At the optB88-vdW//rev-vdW-DF2 level, the reaction Al(N(CH3)2)3* → Al(N(CH3)2)2* + N(CH3)2* on Al/Ni-terminated NiAl(110) precovered with 21.9 Ni per nm² (A = 1.64 nm²) (remark: the same calculation in rev-vdW-DF2 missed its lab check on clean surfaces' barriers; the program warned about an electronic state) shows an E$_{a}$ from the adsorbed reactant of 0.51 eV, a transition-state energy relative to the gas-phase reactant of -3.17 eV and a ΔE$_{a}$,app (covered − clean), with gas-phase reference states of -1.19 eV. At the rev-vdW-DF2 level, the reaction Ir(cod)(Cp)* → Ir(cyclo[CCH2CH2CHCHCH2CH2CH])(Cp)* + H* on Ir(211) precovered with 7.7 NH per nm² (1.82 nm² cell, cod: 1,5-cyclooctadiene) (remark: this method missed its lab check on clean surfaces' barriers; an adsorbate's ring lies on the surface, and has nearly left its metal) shows an E$_{a}$ from the adsorbed reactant of 1.06 eV. At the RPBE//rev-vdW-DF2 level, the reaction Rh(acac)(cod)* → Rh(cyclo[CH2CH2CHCHCH2CHCHCH])(acac)* + H* on Rh(111) precovered with 5.1 O per nm² (1.57 nm² cell, acac: acetylacetonate, cod: 1,5-cyclooctadiene) (remark: the reactant is unbound in this method, so this means little) shows an E$_{a}$ from the adsorbed reactant of 1.32 eV. At the RPBE//rev-vdW-DF2 level, the reaction Ni(acac)2* → Ni(acac)* + acac* on Ni/Si-terminated NiSi(111) precovered with 2.6 H per nm² (1.54 nm² cell, acac: acetylacetonate) (remark: the layer rearranges into a higher form than its reference, and a lower one may exist; the path may rise further; only an estimate, as no saddle converged; DFT didn't follow the whole path; the reactant is unbound in this method, so this means little) shows an E$_{a}$ from the adsorbed reactant of 0.82 eV. According to rev-vdW-DF2, CH$_{3}$(ads) → CH$_{2}$(ads) + H(ads) on Al/Cu-terminated η2-CuAl(001) in the b < c < a axis setting (remark: this method missed its lab check) has an E$_{a}$ from the adsorbed reactant of 1.75 eV. At the rev-vdW-DF2 level, the elementary step MoOCl$_{4}$* → MoOCl$_{3}$* + Cl* on CH$_{3}$-covered Mo(321) with 7.2 preadsorbed CH$_{3}$ per nm² (A = 1.11 nm²) (remark: this method missed its lab check on clean surfaces' barriers; the layer rearranges into a higher form than its reference, and a lower one may exist; the saddle has no imaginary mode on a rigid slab; the search may have missed a lower arrangement of the layer) shows an E$_{a}$ from the adsorbed reactant of 0.30 eV. According to rev-vdW-DF2, the reaction Co(iPr-dad)2* → Co(CH3CH(CH3)NCHCNCH(CH3)CH3)(iPr-dad)* + H* on Si-terminated CoSi2(111) precovered with 6.1 H per nm² (1.49 nm² cell, iPr-dad: 1,4-diisopropyl-1,4-diazabutadiene) (remark: this method missed its lab check on clean surfaces' barriers) has an E$_{a}$ from the adsorbed reactant of 1.14 eV and a ΔE$_{a}$,app (covered − clean), with gas-phase reference states of 0.51 eV. At the rev-vdW-DF2 level, the reaction dmap* → CH3N(CH3)CH2C(CH3)O* + H* on Al/Cu-terminated θ-CuAl2(101) (dmap: 1-dimethylamino-2-propoxide) (remark: this method missed its lab check; the barrier may be too low, as DFT didn't follow the whole path) shows an E$_{a}$ from the adsorbed reactant of 1.66 eV. At the r2SCAN+rVV10//rev-vdW-DF2 level, HCOOH(ads) → COOH(ads) + H(ads) on acetylacetonate-covered Ru(10$\bar{1}$5) (1.8 ligands/nm²) (1.69 nm² cell, acac: acetylacetonate) (remark: the same calculation in rev-vdW-DF2 missed its lab check on clean surfaces' barriers; the saddle is mainly another motion than the bond's breaking) shows an E$_{a}$ from the adsorbed reactant of 0.25 eV and a reverse reaction barrier with respect to separately adsorbed products of 1.00 eV. According to r2SCAN+rVV10//rev-vdW-DF2, the surface reaction SiH$_{3}$Cl* → SiH$_{3}$* + Cl* over Si-terminated TaSi$_{2}$(10$\bar{1}$2) with a preadsorbed Cl density of 9.2 per nm² (A = 1.53 nm²) (remark: the same calculation in rev-vdW-DF2 missed its lab check on clean surfaces' barriers; the surface itself rearranges; the layer rearranges into a lower form than its reference; the layer has a lower arrangement that the search missed; the barrier may be too high, as the path starts above the reactants' lowest state; counts from the reactant's rearranged layer; the top may be too high, as its layer is in a higher form than the reactant's; may include a further rebuilding of the surface; the layer is metastable) has an E$_{a}$ from the adsorbed reactant of 2.98 eV. According to r2SCAN+rVV10//rev-vdW-DF2, hydrogen transfer from cyclo[CH$_{2}$CH$_{2}$CH$_{2}$CH$_{2}$CH$_{2}$CH$_{2}$]* to the mixed Mo–Si-terminated tetragonal MoSi$_{2}$(110) surface, giving cyclo[CH$_{2}$CH$_{2}$CH$_{2}$CH$_{2}$CH$_{2}$CH]* + H* (remark: the same calculation in rev-vdW-DF2 missed its lab check) has an E$_{a}$ from the adsorbed reactant of 1.14 eV and a transition-state energy relative to the gas-phase reactant of 0.42 eV. At the RPBE//rev-vdW-DF2 level, the reaction TiCpCl3* → TiCl3* + (Cp)* on Al-terminated γ-TiAl(110) precovered with 19.0 Ti per nm² (A = 1.37 nm²) (remark: the surface itself rearranges; the layer rearranges into a lower form than its reference; an adsorbed state may be short-lived; it may split as it lands; the barrier may be far too high, as the path may not begin at the reactant's lowest pose; the path may rise further; only an estimate, as no saddle converged) shows an E$_{a}$ from the adsorbed reactant of 0.83 eV.